Computed values

GeSi5 (I-4m2), at 1 GPa by SCAN0 -> calculated direct gap E_g,dir 1.938 eV
CsRb2Au3Bi2 (R-3m) by evGW0@r2SCAN -> calculated direct gap E_g,dir 1.676 eV